Computed values

HSE12s run on Hf5Si (R32) finished: density of states within about 0.2 eV of the Fermi level = 0.480 states/eV per atom
DFT (PBEsol) run on Sc2InAl2N5 (C2/m) (remark: without LO-TO splitting) finished: highest zone-center phonon = 698 cm⁻¹
DFT (PBEsol) run on NbNi2In (P4/mmm) (remark: without LO-TO splitting) finished: highest zone-center phonon = 250 cm⁻¹
DFT (PBEsol) run on BaIrPdO6 (P312), -0.8% biaxial strain parallel to (0001) finished: magnetic moment = 0.30 μB per atom
DFT (PBEsol) run on Ca2ScS3 (P-3m1) finished: lowest optical phonon at the zone centre (negative if imaginary) = 138.4 cm⁻¹
DFT (PBEsol) run on In3As2Sb (P31m) (remark: without LO-TO splitting) finished: highest zone-center phonon = 219 cm⁻¹
r2SCAN meta-GGA run on Rh2Ni3 (Immm), -1.5% (100) biaxial strain, out-of-plane dimension fixed (remark: doubtful: two programs disagree under PBEsol) finished: magnetic moment = 0.89 μB per atom
PET-MAD-S 1.6+D3(BJ) (machine-learned potential) run on BeGaAlTe4 (I-4), +1.6% biaxial strain parallel to (001) (remark: without LO-TO splitting) finished: highest zone-center phonon = 438 cm⁻¹